LAK on r²SCAN geometries gives an H atom (neighbours Zn at 1.82 Å (which has 3 O), In at 1.85 Å (4 O); nearest O at 2.33 and 2.58 Å) at an O vacancy holding one H (charge 0; as H on metal; the missing O was bonded to 2 In and 1 Ga; nearest metals In at 1.7 Å, In at 2.1 Å, Ga at 2.9 Å, Zn at 3.0 Å and Ga at 3.1 Å) in low-density a-InGaZnO4 model with ρ = 5.53 g·cm⁻³ (remark: a learned potential made the glass; it may ionize in a larger cell; this form is never the stable one in HSE06) a s contribution to the local spin moment in the PAW sphere of 0.042 electrons.
HSE06 on r²SCAN geometries gives an O atom (neighbours Zn at 1.94 Å (which has 4 O), Zn at 1.96 Å (3 O), Zn at 1.99 Å (4 O), Zn at 1.99 Å (4 O); 2.91 Å from the defect) at an O vacancy holding one H (charge 0; as H on metal; the missing O was bonded to 4 Zn; nearest metals Zn at 2.0 Å, Zn at 2.0 Å, Zn at 2.1 Å, Zn at 2.3 Å and Zn at 3.5 Å) in amorphous Ga-Zn oxide (Ga:Zn = 1:5) (remark: a learned potential made the glass; it may ionize in a larger cell; this form is never the stable one in HSE06) a s contribution to the local spin moment in the PAW sphere of 0.006 electrons and a spin-up minus spin-down p occupancy of the atom's PAW sphere of 0.029 electrons.
LAK on r²SCAN geometries predicts that an O atom (neighbours Ga at 1.92 Å (which has 4 O), Ga at 1.92 Å (4 O), Zn at 2.14 Å (4 O), Zn at 2.15 Å (5 O); 5.27 Å from the defect) at an O vacancy holding one H (charge 0; as H on metal; the missing O was bonded to 2 Ga and 1 Zn; nearest metals Ga at 1.9 Å, Ga at 2.0 Å, Zn at 3.4 Å, Ga at 3.7 Å and Ga at 3.7 Å) in amorphous gallium zinc oxide with an atomic Ga:Zn ratio of 1:1 (remark: a learned potential made the glass; this form is never the stable one in HSE06) has a s contribution to the local spin moment in the PAW sphere of 0.008 electrons and a spin-up minus spin-down p occupancy of the atom's PAW sphere of 0.042 electrons.
HSE06 on r²SCAN geometries predicts that an In atom (neighbours O at 2.06, 2.13, 2.13 and 2.18 Å; nearest metal Ga at 3.11 Å; 2.47 Å from the defect) at an O vacancy holding one H (charge 0; as H on metal; the missing O was bonded to 2 In and 2 Ga; nearest metals Ga at 2.0 Å, Ga at 2.0 Å, In at 2.5 Å, In at 2.5 Å and In at 3.5 Å) in amorphous In-Ga-Zn-O (In:Ga:Zn = 2:3:1) (remark: a learned potential made the glass; this form is never the stable one in HSE06) has a s contribution to the local spin moment in the PAW sphere of 0.007 electrons, a spin-up minus spin-down p occupancy of the atom's PAW sphere of 0.011 electrons and a d-projected spin population within the atomic PAW sphere of 0.008 electrons.
DFT (r2SCAN) predicts that an O atom (neighbours Ga at 1.84 Å (which has 3 O), Ga at 1.88 Å (5 O), Ga at 1.98 Å (3 O); 2.39 Å from the defect) at an O vacancy with one H 3.4 Å away (charge 0; as H on metal; the missing O was bonded to 3 Ga; the metals nearest to the vacant site are Ga at 2.2 Å, Ga at 2.4 Å, Ga at 2.6 Å, Ga at 3.1 Å and Ga at 3.3 Å) in amorphous Ga2O3 (remark: a learned potential made the glass; this form is never the stable one in HSE06) has a s contribution to the local spin moment in the PAW sphere of 0.009 electrons and a spin-up minus spin-down p occupancy of the atom's PAW sphere of 0.050 electrons.
HSE06 on r²SCAN geometries predicts that an O atom (neighbours Ga at 1.88 Å (which has 3 O), Zn at 1.93 Å (4 O), Zn at 2.00 Å (5 O), Zn at 2.09 Å (4 O); 2.92 Å from the defect) at an O vacancy holding one H (charge 0; as H on metal; the missing O was bonded to 1 Ga and 2 Zn; nearest metals Zn at 1.7 Å, Ga at 1.9 Å, Zn at 2.3 Å, Zn at 3.2 Å and Zn at 3.4 Å) in amorphous gallium zinc oxide with an atomic Ga:Zn ratio of 1:2 (remark: a learned potential made the glass; it may ionize in a larger cell; this form is never the stable one in HSE06) has a s contribution to the local spin moment in the PAW sphere of 0.008 electrons and a spin-up minus spin-down p occupancy of the atom's PAW sphere of 0.044 electrons.
HSE06 on r²SCAN geometries gives an O atom (neighbours Ga at 1.79 Å (which has 3 O), Ga at 1.92 Å (5 O), Ga at 2.02 Å (5 O); 3.16 Å from the defect) at an O vacancy with one H 2.2 Å away (charge 0; as H on metal; the missing O was bonded to 2 Ga and 1 Zn; the metals nearest to the vacant site are Ga at 1.8 Å, Ga at 2.0 Å, Zn at 2.4 Å, Ga at 3.1 Å and Ga at 3.1 Å) in amorphous gallium zinc oxide with an atomic Ga:Zn ratio of 5:1 (remark: a learned potential made the glass; this form is never the stable one in HSE06) a s contribution to the local spin moment in the PAW sphere of 0.004 electrons and a spin-up minus spin-down p occupancy of the atom's PAW sphere of 0.080 electrons.
HSE06 on r²SCAN geometries gives an O atom (neighbours In at 2.04 Å (which has 5 O), In at 2.13 Å (5 O), In at 2.30 Å (6 O); 3.77 Å from the defect) at an O vacancy holding one H (charge 0; as H on metal; the missing O was bonded to 3 In; nearest metals Ga at 2.0 Å, In at 2.3 Å, In at 2.3 Å, In at 2.6 Å and In at 3.7 Å) in amorphous In-Ga-Zn-O (In:Ga:Zn = 4:1:1) (remark: a learned potential made the glass; the structure isn't a minimum in HSE06; it may ionize in a larger cell; this form is never the stable one in HSE06) a s contribution to the local spin moment in the PAW sphere of 0.007 electrons and a spin-up minus spin-down p occupancy of the atom's PAW sphere of 0.070 electrons.
HSE06 on r²SCAN geometries predicts that an H atom (neighbours In at 1.89 Å (which has 4 O), In at 1.91 Å (5 O); nearest O at 2.33 and 2.35 Å) at an O vacancy with one H 3.6 Å away (charge 0; as H on metal; the missing O was bonded to 3 In and 1 Ga; the metals nearest to the vacant site are Zn at 1.7 Å, Ga at 1.8 Å, In at 2.5 Å, Zn at 2.9 Å and Zn at 3.5 Å) in amorphous In-Ga-Zn-O (In:Ga:Zn = 3:1:2) (remark: a learned potential made the glass; this form is never the stable one in HSE06) has a s contribution to the local spin moment in the PAW sphere of 0.005 electrons.
LAK on r²SCAN geometries gives a Ga atom (neighbours O at 1.79, 1.82 and 1.84 Å; H at 1.73 Å; nearest metal Zn at 3.15 Å; 1.73 Å from the defect) at an O vacancy holding one H (charge 0; as H on metal; the missing O was bonded to 2 In and 1 Ga; nearest metals In at 1.7 Å, Ga at 2.0 Å, In at 2.2 Å, Zn at 3.8 Å and In at 3.9 Å) in amorphous In-Ga-Zn-O (In:Ga:Zn = 2:1:1) (remark: a learned potential made the glass; it may ionize in a larger cell; this form is never the stable one in HSE06) a s contribution to the local spin moment in the PAW sphere of 0.009 electrons, a spin-up minus spin-down p occupancy of the atom's PAW sphere of 0.026 electrons and a d-projected spin population within the atomic PAW sphere of 0.006 electrons.
HSE06 on r²SCAN geometries predicts that a Ga atom (neighbours O at 1.78, 1.83 and 1.90 Å; nearest metal Ga at 3.19 Å; 1.88 Å from the defect) at an O vacancy (charge +1; the missing O was bonded to 3 Ga; nearest metals Ga at 1.9 Å, Ga at 2.0 Å, Ga at 2.4 Å, Ga at 2.9 Å and In at 3.7 Å) in amorphous indium gallium oxide with an atomic In:Ga ratio of 1:5 (remark: a learned potential made the glass; this form is never the stable one in HSE06) has a s contribution to the local spin moment in the PAW sphere of 0.033 electrons, a spin-up minus spin-down p occupancy of the atom's PAW sphere of 0.054 electrons and a d-projected spin population within the atomic PAW sphere of 0.014 electrons.
HSE06 on r²SCAN geometries gives a Ga atom (neighbours O at 1.86, 1.91, 1.93 and 1.97 Å; nearest metal In at 3.08 Å; 2.0 Å from the defect) at an O vacancy (charge +1; the missing O was bonded to 1 In and 2 Ga; nearest metals Ga at 2.0 Å, In at 2.0 Å, Ga at 2.5 Å, Ga at 3.0 Å and Ga at 3.4 Å) in amorphous In-Ga oxide (In:Ga = 1:2) (remark: a learned potential made the glass; this form is never the stable one in HSE06) a s contribution to the local spin moment in the PAW sphere of 0.014 electrons, a spin-up minus spin-down p occupancy of the atom's PAW sphere of 0.016 electrons and a d-projected spin population within the atomic PAW sphere of 0.007 electrons.
DFT (r2SCAN) gives an H atom (neighbours In at 1.80 Å (which has 4 O), Zn at 1.85 Å (3 O); nearest O at 2.80 and 2.81 Å) at an O vacancy holding one H (charge 0; as H on metal; the missing O was bonded to 2 In and 1 Zn; nearest metals Zn at 1.8 Å, In at 1.8 Å, In at 3.3 Å, Ga at 3.5 Å and In at 3.5 Å) in amorphous In-Ga-Zn-O (In:Ga:Zn = 4:2:3) (remark: a learned potential made the glass; it may ionize in a larger cell; this form is never the stable one in HSE06) a s contribution to the local spin moment in the PAW sphere of 0.006 electrons.
LAK on r²SCAN geometries predicts that an In atom (neighbours O at 2.01, 2.05, 2.25 and 2.54 Å; nearest metal In at 3.24 Å; 2.13 Å from the defect) with the most spin in its sphere at an O vacancy (charge +1; the missing O was bonded to 2 In and 2 Zn; nearest metals Zn at 2.1 Å, In at 2.1 Å, Zn at 2.2 Å, In at 2.3 Å and Ga at 3.7 Å) in amorphous In-Ga-Zn-O (In:Ga:Zn = 5:1:6) (remark: a learned potential made the glass; the structure isn't a minimum in HSE06; it may ionize in a larger cell; this form is never the stable one in HSE06) has a s contribution to the local spin moment in the PAW sphere of 0.086 electrons, a spin-up minus spin-down p occupancy of the atom's PAW sphere of 0.063 electrons and a d-projected spin population within the atomic PAW sphere of 0.007 electrons.
LAK on r²SCAN geometries gives a Zn atom (neighbours O at 1.95, 1.97, 2.08 and 2.11 Å; nearest metal Zn at 2.77 Å; 2.52 Å from the defect) at an O vacancy holding one H (charge 0; as H on metal; the missing O was bonded to 1 Ga and 3 Zn; nearest metals Zn at 1.5 Å, Ga at 2.0 Å, Zn at 2.5 Å, Ga at 3.1 Å and Zn at 3.1 Å) in amorphous In-Ga-Zn-O (In:Ga:Zn = 1:3:6) (remark: a learned potential made the glass; this form is never the stable one in HSE06) a s contribution to the local spin moment in the PAW sphere of 0.002 electrons, a spin-up minus spin-down p occupancy of the atom's PAW sphere of 0.004 electrons and a d-projected spin population within the atomic PAW sphere of 0.004 electrons.
HSE06 on r²SCAN geometries predicts that an In atom (neighbours O at 2.06, 2.09, 2.18, 2.24 and 2.28 Å; nearest metal Ga at 3.03 Å; 2.2 Å from the defect) at an O vacancy with one H 3.9 Å away (charge 0; as H on metal; the missing O was bonded to 1 In and 2 Ga; the metals nearest to the vacant site are Ga at 1.4 Å, In at 2.2 Å, In at 2.5 Å, In at 2.6 Å and In at 3.6 Å) in amorphous indium gallium oxide with an atomic In:Ga ratio of 3:1 (remark: a learned potential made the glass; this form is never the stable one in HSE06) has a s contribution to the local spin moment in the PAW sphere of 0.017 electrons, a spin-up minus spin-down p occupancy of the atom's PAW sphere of 0.019 electrons and a d-projected spin population within the atomic PAW sphere of 0.008 electrons.
HSE06 on r²SCAN geometries gives an O atom (neighbours Ga at 1.85 Å (which has 2 O), Zn at 1.96 Å (4 O), Zn at 2.02 Å (4 O); 3.02 Å from the defect) at an O vacancy holding one H (charge 0; as H on metal; the missing O was bonded to 2 Ga and 1 Zn; nearest metals Zn at 1.7 Å, Ga at 2.1 Å, Ga at 2.5 Å, Ga at 3.0 Å and Ga at 3.2 Å) in amorphous gallium zinc oxide with an atomic Ga:Zn ratio of 2:1 (remark: a learned potential made the glass; it may ionize in a larger cell; this form is never the stable one in HSE06) a s contribution to the local spin moment in the PAW sphere of 0.009 electrons and a spin-up minus spin-down p occupancy of the atom's PAW sphere of 0.073 electrons.
DFT (r2SCAN) gives a Ga atom (neighbours O at 1.82, 1.86, 1.88 and 1.93 Å; nearest metal In at 3.10 Å; 3.34 Å from the defect) at an O vacancy holding one H (charge 0; as H on metal; the missing O was bonded to 4 In; nearest metals In at 2.1 Å, In at 2.1 Å, In at 2.1 Å, In at 2.6 Å and In at 2.9 Å) in amorphous In-Ga-Zn-O (In:Ga:Zn = 3:2:1) (remark: a learned potential made the glass; it may ionize in a larger cell; this form is never the stable one in HSE06) a s contribution to the local spin moment in the PAW sphere of 0.002 electrons, a spin-up minus spin-down p occupancy of the atom's PAW sphere of 0.000 electrons and a d-projected spin population within the atomic PAW sphere of 0.002 electrons.
LAK on r²SCAN geometries predicts that a Zn atom (neighbours O at 1.91, 1.98, 1.99 and 2.32 Å; nearest metal Ga at 2.91 Å; 4.74 Å from the defect) at an O vacancy with one H 2.4 Å away (charge 0; as H on metal; the missing O was bonded to 2 In, 1 Ga and 1 Zn; the metals nearest to the vacant site are In at 2.0 Å, In at 2.0 Å, In at 2.6 Å, In at 3.3 Å and Ga at 3.5 Å) in amorphous In-Ga-Zn-O (In:Ga:Zn = 5:1:3) (remark: a learned potential made the glass; the structure isn't a minimum in HSE06; it may ionize in a larger cell; this form is never the stable one in HSE06) has a s contribution to the local spin moment in the PAW sphere of 0.009 electrons, a spin-up minus spin-down p occupancy of the atom's PAW sphere of 0.004 electrons and a d-projected spin population within the atomic PAW sphere of -0.001 electrons.
DFT (r2SCAN) predicts that an O atom (neighbours Zn at 1.95 Å (which has 4 O), Zn at 1.95 Å (4 O), Zn at 1.98 Å (3 O), Zn at 2.03 Å (4 O); 2.63 Å from the defect) at an O vacancy (charge +1; the missing O was bonded to 4 Zn; nearest metals Zn at 1.8 Å, Zn at 2.1 Å, Zn at 3.1 Å, Zn at 3.2 Å and In at 3.4 Å) in amorphous In-Ga-Zn-O (In:Ga:Zn = 1:1:4) (remark: a learned potential made the glass; it may ionize in a larger cell; this form is never the stable one in HSE06) has a s contribution to the local spin moment in the PAW sphere of 0.008 electrons and a spin-up minus spin-down p occupancy of the atom's PAW sphere of 0.052 electrons.
LAK on r²SCAN geometries predicts that an O atom (neighbours Ga at 1.86 Å (which has 4 O), Ga at 1.89 Å (3 O), Zn at 1.91 Å (4 O); 3.02 Å from the defect) at an O vacancy holding one H (charge 0; as H on metal; the missing O was bonded to 1 In, 1 Ga and 1 Zn; nearest metals In at 2.0 Å, Zn at 2.2 Å, Ga at 2.4 Å, Zn at 3.1 Å and Zn at 3.2 Å) in amorphous In-Ga-Zn-O (In:Ga:Zn = 1:1:2) (remark: a learned potential made the glass; it may ionize in a larger cell; this form is never the stable one in HSE06) has a s contribution to the local spin moment in the PAW sphere of 0.006 electrons and a spin-up minus spin-down p occupancy of the atom's PAW sphere of 0.034 electrons.
LAK on r²SCAN geometries gives an O atom (neighbours Ga at 1.83 Å (which has 3 O), In at 2.10 Å (6 O), In at 2.45 Å (6 O); 2.99 Å from the defect) at an O vacancy (charge +1; the missing O was bonded to 1 In and 2 Ga; nearest metals Ga at 1.6 Å, In at 2.1 Å, Ga at 2.8 Å, In at 3.4 Å and Ga at 3.5 Å) in amorphous In-Ga oxide (In:Ga = 1:1) (remark: a learned potential made the glass) a s contribution to the local spin moment in the PAW sphere of 0.004 electrons and a spin-up minus spin-down p occupancy of the atom's PAW sphere of 0.081 electrons.
LAK on r²SCAN geometries predicts that a Zn atom (neighbours O at 1.92, 1.98 and 1.99 Å; H at 1.63 Å; nearest metal Zn at 2.71 Å; 1.63 Å from the defect) at an O vacancy holding one H (charge 0; as H on metal; the missing O was bonded to 1 In and 3 Zn; nearest metals Zn at 2.0 Å, Zn at 2.3 Å, Zn at 2.3 Å, In at 2.4 Å and Zn at 2.7 Å) in amorphous indium zinc oxide with an atomic In:Zn ratio of 1:2 (remark: a learned potential made the glass; it may ionize in a larger cell; this form is never the stable one in HSE06) has a s contribution to the local spin moment in the PAW sphere of 0.003 electrons, a spin-up minus spin-down p occupancy of the atom's PAW sphere of 0.006 electrons and a d-projected spin population within the atomic PAW sphere of 0.002 electrons.
LAK on r²SCAN geometries predicts that an In atom (neighbours O at 2.13, 2.15, 2.16, 2.19, 2.20 and 2.26 Å; nearest metal Zn at 2.90 Å; 5.13 Å from the defect) at an O vacancy with one H 3.8 Å away (charge 0; as H on metal; the missing O was bonded to 1 In and 2 Ga; the metals nearest to the vacant site are In at 1.5 Å, Ga at 1.8 Å, Zn at 2.3 Å, Ga at 2.8 Å and Zn at 3.7 Å) in amorphous In-Ga-Zn-O (In:Ga:Zn = 1:2:1) (remark: a learned potential made the glass; this form is never the stable one in HSE06) has a s contribution to the local spin moment in the PAW sphere of 0.002 electrons, a spin-up minus spin-down p occupancy of the atom's PAW sphere of 0.002 electrons and a d-projected spin population within the atomic PAW sphere of 0.001 electrons.